compound; space group; case; method; remark; result
unsupported 8-cation-layer (001) slab cleaved from ferroelectric o-Hf0.5Zr0.5O2 (Pca21); -; bare slab with optimized in-plane lattice, c as the polar axis, Hf planes alternating with Zr planes, areas and positive/negative faces defined as cut; LDA on r²SCAN+rVV10 geometries; "not checked against measurements; the film left that phase as it relaxed, and what it became depends on the search"; "excess energy per surface area (mean of both faces, relative to the crystal) 1.565 J/m²; energy relative to the bulk monoclinic (P21/c) phase 366.7 meV per cation"
defect complex of N_O and H near the interface of amorphous Al2O3 on amorphous InGaZnO4; -; at a depth of 2.7 Å in amorphous InGaZnO4 from interface 2; DFT-r2SCAN; "one site in one model; the defect moves or rebonds away from this site; an unsure charge correction; includes a wider rearrangement of the stack; not checked against measurements"; binding energy (positive if bound) relative to a free H atom (charge +4 before and after) 2.90 eV
Ta2N; P-31m; Br migration by the interstitial mechanism; r²SCAN+rVV10 on rescaled r²SCAN geometries; "not checked against measurements; the lowest interstitial has a host atom off its site, which may take a high barrier to reach; in the undisturbed crystal it would dissolve less, bind to vacancies more strongly and perhaps move faster; the small cell strains the interstitial, raising its energy; the small cell strains the saddle, raising its energy; reaching this path from the most stable site may cost more"; "migration barrier for diffusion within the (001) plane (without zero-point energy) 0.63 eV; migration barrier for diffusion within the (001) plane (with zero-point energy from r2SCAN) 0.62 eV"
amorphous In-Ga-Zn-O (In:Ga:Zn = 3:2:1); -; "O atom (bonded to 2 In and 1 Ga; 2.96 Å from the defect) at an O vacancy (charge 0; the missing O was bonded to 1 In and 2 Ga; nearest metals Ga at 1.5 Å, Ga at 1.7 Å, In at 2.7 Å, Ga at 3.3 Å and Zn at 3.6 Å)"; DFT-r2SCAN; "such values missed their lab check; a learned potential made the glass"; "quadrupole coupling C_Q of ¹⁷O 5.40 MHz; field-gradient asymmetry η 0.29"
silicon-rich a-SiN:H ([H] = 13 at.%, cell composition Si52N56H16); -; reaction Si-H + H2 → Si-H + H2 of one molecule with one Si-H bond, one representative 1.48 Å bond, attacked Si coordinated by 1 H and 3 N, leaving H by 1 Si; r²SCAN+rVV10; "not checked against measurements; the glass is a bond-switching model"; energy of the molecule beside the bond before it reacts (relative to the free gas and the empty glass) -0.10 eV
restructured form of amorphous Al2O3 with OH, subsequently with OH swapped for F at 5.4/nm²; -; recoil ejection of AlF from the surface, outward-normal kick to the whole AlF group incl. shared ligands, 3 Al-O and 1 F-Al bonds to the surface, Al 2.24 Å below the highest atom, 1.11 nm² cell, 0 K; r²SCAN+rVV10 on r²SCAN geometries; "not checked against measurements; a learned potential made the glass"; frozen-atom removal energy (to take neutral AlF far away with every atom frozen) 11.72 eV
one Br atom on free-standing monolayer h-BN with a six-atom hole (one ring); -; where it lands; RPBE-D3(0) on r²SCAN+rVV10 geometries; -; net spin moment 1 μB
inward diffusion of O at the Co/Si-terminated CoSi(100) surface; -; the most weakly bound atom of an adsorbed layer of 5.1 O atoms/nm² (4 per cell), with the others left on the surface, from its most stable site on the surface to that up to 2.15 Å deep; rev-vdW-DF2; "not checked against measurements; rough, as the saddle is mainly a motion of other atoms; the saddle leads to a state with another adatom moved"; "zero-point correction to the barrier -0.02 eV; rate prefactor (300 °C) 5.3e+12 s⁻¹"